HSE06 + transition-state theory with a kT/h prefactor gives a Ga DB (Sb_2O back-bonded) near Al$_2$O$_3$/GaSb(001) with Ga termination (0.2 Å into the GaSb from interface 1, the upper cation-terminated (001) face of GaSb against Al2O3, total charge 0, reaction: Ga• + H2 → Ga-H + H) (remark: one path at one site in one model; the released atom ends up bonded, not free; not checked against measurements) a log₁₀ of the forward reaction rate (s⁻¹) including zero-point energy at 125 °C of -2.9 and a log₁₀ of the forward reaction rate (s⁻¹) including zero-point energy at 400 °C of 3.8.
DFT (PBEsol) gives Hf$_{0.5}$Zr$_{0.5}$O$_2$ + 12.5 at.% Sc + 12.5 at.% Ta (cation basis), orthorhombic Pbca, antipolar (stress-free, one quasi-random Hf12Zr12Sc4Ta4O64 cell) (remark: not checked against measurements) a ΔE relative to the polar Pca2_1 phase of -14.3 meV per formula unit.
RPBE//rev-vdW-DF2 gives the reaction RhCp(CO)2* → RhCp(CO)* + CO* on Rh(211) (remark: a bond is so stretched that an adsorbate may be little more than its pieces; a lower path, on which other bonds change too, may exist; the barrier may be far too high, as the path may not begin at the reactant's lowest pose; it probably has a faster way to split) a transition-state energy relative to the adsorbed reactant of 0.89 eV.
r2SCAN meta-GGA predicts that an O atom (bonded to 1 In and 2 Ga; 2.81 Å from the defect) at an O vacancy (charge +2; the missing O was bonded to 2 In and 1 Ga; nearest metals In at 2.1 Å, In at 2.4 Å, Ga at 2.6 Å, Ga at 3.6 Å and In at 3.7 Å) in amorphous ternary oxide containing indium and gallium in a mole ratio of 1 to 1 (remark: not checked against measurements; a learned potential made the glass; includes a lasting rearrangement of the glass; without the cell's charged background, about 0.2 eV higher per unit of positive charge; with the core hole its sign may differ) has an initial-state O 1s core-level binding energy shift relative to the O average in the defect-free film of 0.28 eV and an initial-state O 1s core-level binding energy shift relative to the same atom in the defect-free structure of 0.03 eV.
RPBE on r2SCAN geometries predicts that the recoil ejection of Si(NH2) from the surface of (10$\bar{1}$0) surface of β-Si$_3$N$_4$ bearing 4.5 NH$_2$ and 4.5 NH per nm² (kick along the outward normal to the group Si(NH2) as a whole, which has 3 Si-N bonds to the surface and whose Si lies 2.23 Å below the highest atom, 1.32 nm² cell at 0 K) (remark: not checked against measurements) has a frozen-geometry removal energy E$_{rem}$ of neutral Si(NH$_2$) of 11.22 eV.
ωB97M-V//ωB97X-D3(BJ) predicts that the gas-phase ion-pair formation e⁻ + Ni(MeCp)F → NiF⁻ + MeCp⁺ + e⁻ (remark: not checked against measurements; a ground state's spin is unsure; an electronic state is unsure) has a thermochemical threshold at 0 K of 10.06 eV.
HSE06 hybrid DFT predicts that P substituting for O in cubic magnesium oxide (MgO) [Fm$\bar{3}$m, No. 225] (net spin 2 μB at charge +1 and 1 μB at charge 0) (remark: the carrier changes its orbital on the way; such barriers missed their lab check, and real ones can be far lower) has a Marcus barrier height for hole trapping at the defect with charge 0 of 0.29 eV.
DFT (PBEsol) gives tetragonal MgHg$_2$ [I4/mmm, No. 139] (r2SCAN structure) an average Fermi velocity of 12.3 ×10⁵ m/s.
HISS gives defect complex V_O + 2 F near the heterointerface of an amorphous HfO$_2$ film on amorphous InGaZn$_4$O$_7$ (0.9 Å into the amorphous InGaZn4O7 from interface 2) (remark: one site in one model; shallow levels aren't counted) a stable charge state q for any E$_F$ in the a-InGaZn$_4$O$_7$ gap of 0.00 e.
DFT-LDA gives 2D NbOCl$_2$ (monolayer, NbOI$_2$ prototype) (at +4% biaxial strain, relaxed from a polar start) (remark: not checked against measurements) a 2D stress along the metal-oxygen chain axis (positive if tensile) of 3.95 N/m and a 2D stress along the halogen-bridged axis (positive if tensile) of 2.81 N/m.
harmonic transition-state theory on optB88-vdW//rev-vdW-DF2 gives the surface reaction cyclo[CH(O)CHCHCHCHCH](ads) → cyclo[CCHCH(O)CHCHCH](ads) + H(ads) on Ru(10$\bar{1}$5) (remark: the same calculation in rev-vdW-DF2 missed its lab check on barriers) a log10(k$_1$/s⁻¹), forward step, T = 200 °C of 5.8, a log10(k$_1$/s⁻¹), forward step, T = 300 °C of 7.1, a log10(k$_1$/s⁻¹), forward step, T = 400 °C of 8.0 and a log10 of the reverse rate coefficient in s⁻¹ per surface site at 300 °C, for unit coverages of the reacting species of 6.5.
B3LYP-D4/C-PCM gives the first intermediate in the aqueous cleavage of the Si-O bond of Si(C3H7)(OH)2-OSiH3 (a cluster model of a low-k film or a silane's monolayer) by HF (3 further explicit waters, etchant at 1 mol/L, associative path; at this point: adduct) an interatomic distance r(Si-O) for the bond to the departing group of 1.823 angstrom, a d(Si–F) of the new bond of 1.768 angstrom and an angle subtended at the central atom by the added group and the leaving group of 174 degrees.
r2SCAN+rVV10 with HSE06 band edges gives Re substituting for In in zinc-blende indium phosphide a lowest stable net charge of 0.00 e.
RPBE//rev-vdW-DF2 predicts that the surface reaction SiBr$_2$CH$_3$(ads) → SiBrCH$_3$(ads) + Br(ads) on C49-TiSi$_2$(021) with Si termination (lattice parameters a < c < b) (remark: no saddle, as the path falls straight to the products) has an energy barrier of the proposed pathway from the adsorbed reactant of 0.33 eV.
r2SCAN ΔSCF on r2SCAN+rVV10 geometries gives a C atom (in C11H13Hf; bonded to 3 H and Hf) of the adsorbed product of the step O-H* + HfCp2Me2 → O-Hf(C5H5)2Me* + CH4 on hydroxylated monoclinic HfO$_2$($\bar{1}$11) surface (2.3 terminal OH/nm², 2.3 bridging OH/nm²) (coverage 0.76 per nm²) (remark: its lab check passed, but had no case like this; the product may have lower forms) an E$_B$(C 1s) (adsorbate-free surface E$_{vac}$ = 0, calibrated to one experimental line) of 288.12 eV.
PBE0-D3(BJ)/SMD//B3LYP-D4 with no outer waters gives the aqueous conversion of [Ga(C2H3N3)(OH)(H2O)4]²⁺ (octahedral, singlet, ligand bound by 1 ring N, protonated at ring N) to [Ga(C2H3N3)(OH)(H2O)3]²⁺ (trigonal bipyramidal, singlet, ligand bound by 1 ring N, protonated at ring N) (balanced by liquid water; ligand, in any protonation state: 1,2,3-triazole) (remark: not checked against measurements) a standard Gibbs free energy change at 25 °C of 12.8 kJ mol⁻¹.
harmonic transition-state theory on optB88-vdW//rev-vdW-DF2 predicts that the surface dissociation step C$_2$H$_4$(ad) → 2 CH$_2$(ad) on copper(111) (remark: the same calculation in rev-vdW-DF2 missed its lab check on barriers; the saddle has no imaginary mode on a rigid slab) has a log10(k$_1$/s⁻¹), forward step, T = 200 °C of -6.2, a log10(k$_1$/s⁻¹), forward step, T = 300 °C of -3.0, a log10(k$_1$/s⁻¹), forward step, T = 400 °C of -0.6, a log10 of the reverse rate coefficient in s⁻¹ per surface site at 300 °C, for unit coverages of the reacting species of 11.5 and a log₁₀ of the surface reaction probability per collision from the gas phase at 300 °C of -15.2.
ωB97X-D3(BJ) predicts that gaseous PO⁻ (triplet, anion of: phosphorus monoxide) has a zero-point energy of 0.067 eV and a vibrational constant ω$_e$ of 1083 cm-1.
r2SCAN+rVV10 predicts that the etch step (*Si)2(*SiCl)SnCl + HCl(g) → (*Si)2SnCl2 + *SiHCl (HCl breaking the Sn-Si dimer bond; Sn in place of the reacting Si atom) on Si(100)(2×1) with two Cl atoms per dimer (one on each Si) (1.18 nm² cell) (remark: its k-points omit Γ, so the gap may be too wide) has a HOMO level of the slab before the etch step (E$_{vac}$ = 0) of -6.24 eV and a slab conduction band minimum (CBM) including surface states, relative to vacuum, before reaction of -4.77 eV.
PBE0-D3(BJ)/SMD//B3LYP-D4 with 12 explicit outer waters predicts that the acid ionization of [Au(H$_2$O)$_4$]³⁺ in water to H⁺ and the conjugate base [Au(OH)(H$_2$O)$_3$]²⁺ (remark: the same calculation in ωB97M-V/SMD missed its lab check; the method's mean absolute error on like measurements is 2.2 log units) has a −log₁₀ K$_a$ (T = 25 °C) of -3.1.
RPBE + a Boltzmann size-effect model gives Heusler LiRhGa$_2$ (averaged over orientations, single crystal with fully diffuse surfaces) (remark: not checked against measurements; its bulk resistivity comes from a calculation that missed its lab check) a ρ$_{film}$ (5 nm, 295 K) of 29.1 μΩ·cm, a ρ$_{film}$ (10 nm, 295 K) of 25.1 μΩ·cm, a ρ$_{film}$ (20 nm, 295 K) of 23.1 μΩ·cm and a ρ$_{film}$ (50 nm, 295 K) of 22.0 μΩ·cm.
rev-vdW-DF2 predicts that an ordered monolayer of the phosphonic acid C10H6F17O3P (R-PO(OH)2 → RPO3H* + ½ H2, R = 1H,1H,2H,2H-perfluorodecyl) on bare Ta(110) surface (3.26 molecules per nm², 1 per cell) (remark: this kind of calculation missed its lab check; such tilts were far too large) has a chain tilt angle from the surface normal of 32 degrees.
HSE06-D3(BJ)//r2SCAN+rVV10 gives the reaction O-H* + HfCl4 → O-HfCl3* + HCl at a full inhibitor layer of bis(dimethylamino)dimethylsilane (bound by SiMe2(NMe2)2 + H* → SiC4H12N* + C2H7N; 1.4 per nm²) on OH-covered Cu$_2$O(100) (5.6 bridging OH per nm²), a model for native Cu oxide (1.43 nm² cell) (remark: not checked against measurements) a transition-state energy relative to the separated reactants of -0.57 eV, an activation barrier relative to the adsorbed state of 1.13 eV, a transition-state destabilization by the inhibitor (positive if raised), inhibited minus uninhibited surface at their respective best sites of 0.36 eV, an E(adsorbed products) − E(separated reactants) of -0.72 eV and an energy of the separated products relative to the separated reactants of -0.66 eV.
B2GP-PLYP-D3(BJ)//ωB97X-D3(BJ) gives the gas-phase ion-pair formation e⁻ + iPr → C3H6⁺ + H⁻ + e⁻ (parent molecule: isopropyl radical) (remark: not checked against measurements) a thermochemical threshold at 0 K of 10.50 eV.
r2SCAN+rVV10 gives a C atom (in C10H23MoN3; bonded to 3 H and N) of the adsorbed product of the step O-Mo(NtBu)2(NMe2)* + O → O-Mo(NtBu)2(NMeCH2)* + OH (earlier: Mo(NtBu)2(NMe2)2 binds at O-H and loses NMe2 as HNMe2) on (101) face of alpha-cristobalite SiO$_2$ carrying 4.9 hydroxyls per square nanometre as single silanols (coverage 0.61 per nm²) (remark: the product may have lower forms) a d(C–H) of 1.09 angstrom, a d(C–N) of 1.47 angstrom and a height above the topmost non-hydrogen atom of the adsorbate-free surface of 2.6 angstrom.
transition-state theory on optB88-vdW//r2SCAN+rVV10 gives the reaction HfCp(NMe2)3 → Hf(C5H5)(NMe2)2* + NMe2* (HfCp(NMe2)3 = (cyclopentadienyl)tris(dimethylamido)hafnium) at a full inhibitor layer of N,N-dimethylaniline (bound by PhNMe2 → C8H10N* + ½ H2; 2.0 per nm²) on clean W(110) surface (1.48 nm² cell, gas at 10 Pa) (remark: not checked against measurements; from a constrained structure, not a true saddle; the final products' energy is unknown; with estimated vibrations) a lg(r$_{net}$ / s⁻¹) per site, competing pathways excluded, T = 150 °C of -73.8, a lg(r$_{net}$ / s⁻¹) per site, competing pathways excluded, T = 250 °C of -61.1 and a lg(r$_{net}$ / s⁻¹) per site, competing pathways excluded, T = 350 °C of -52.4.
PBE0-D3(BJ)/SMD//B3LYP-D4 with 12 explicit outer waters predicts that the formation of [VCl$_2$(OH)(H$_2$O)$_3$]⁺ by H⁺-coupled single-electron reduction of [VOCl$_2$(H$_2$O)$_3$]⁺ in water (remark: the method's mean absolute error on like measurements is 0.19 V) has a standard potential E° vs. SHE of 1.20 V.
HSE06 hybrid DFT gives one N atom replacing one O atom in amorphous In-Ga-Zn oxide (In:Ga:Zn atomic ratio 10:1:1) (at an O site originally bonded to In at 2.01 Å, In at 2.12 Å, In at 2.14 Å) (remark: a learned potential made the glass; not checked against measurements, and a related check on crystals missed; one site in one model) an ε(+/-) − E$_v$ of 1.67 eV.
r2SCAN meta-GGA gives N on O's site in amorphous InGaZnO4 (cooled at 270 K/ps) (at an O site originally bonded to Ga at 1.82 Å, In at 2.13 Å, In at 2.18 Å) (remark: a learned potential made the glass; not checked against measurements, and a related check on crystals missed; the RPA puts such levels lower in energy; one site in one model) an E$_c$ − ε(+/-) of 0.53 eV.
rev-vdW-DF2 gives the reaction CH3CH2C(O)CHCHCCHCH* + O* → CH3CH2C(O)CCHCCHCH* + OH* on Mo(110) (remark: not checked against measurements) an energy change of the surface reaction, each species adsorbed on its own of 0.62 eV.
r2SCAN meta-GGA gives an O atom (bonded to 1 In and 3 Zn; 3.11 Å from the defect) at an O vacancy holding one H (charge +1; as H on metal; the missing O was bonded to 1 Ga and 3 Zn; nearest metals Zn at 1.8 Å, Zn at 1.9 Å, Zn at 2.3 Å, Ga at 2.8 Å and Zn at 3.3 Å) in amorphous oxide with a metal composition of In:Ga:Zn = 1:3:6 (remark: not checked against measurements; a learned potential made the glass; without the cell's charged background, about 0.2 eV higher per unit of positive charge; with the core hole its sign may differ) an initial-state O 1s core-level binding energy shift relative to the O average in the defect-free film of -0.28 eV and an initial-state O 1s core-level binding energy shift relative to the same atom in the defect-free structure of 0.03 eV.
ωB97M-V//r2SCAN+rVV10 predicts that the reaction N-H* + MoO2Cl2 → N-MoO2Cl* + HCl (first ligand exchange) on GaN(10$\bar{1}$0) passivated with NH$_2$ on Ga and H on N, one on each top-layer atom (0.99 nm² cell) (remark: r2SCAN+rVV10 missed its lab check on barriers; a higher saddle may lie on the way) has an E$_a$ from the adsorbed state of 0.91 eV, a transition-state energy relative to the separated reactants of -0.87 eV, a backward barrier from the adsorbed products of 0.71 eV and an overall activation energy, largest rise from any state to a later one, with desorption included of 1.53 eV.